DFT (r2SCAN) run on W2GeSi3 in P4mm finished: ρ = 10.51 g/cc, mean nearest-neighbour (NN) spacing = 2.591 Å, a = 3.239 Å, c-axis lattice parameter = 7.905 Å, average nearest-neighbor distance at the 12-coordinate W site = 2.737 Å
DFT (r2SCAN) run on Zr2ZnAl3 in P6_3/mmc finished: ρ = 5.260 g/cc, mean nearest-neighbour (NN) spacing = 2.759 Å, a = 5.297 Å, c-axis lattice parameter = 8.541 Å, average nearest-neighbor distance at the 16-coordinate Zr site = 3.125 Å
DFT (PBEsol) run on iron(III) selenide in R-3c finished: average volume per atom = 15.5 Å3/atom
DFT (r2SCAN) run on NaLiMgS2 in I-4m2 finished: formation energy = -1.43 eV/atom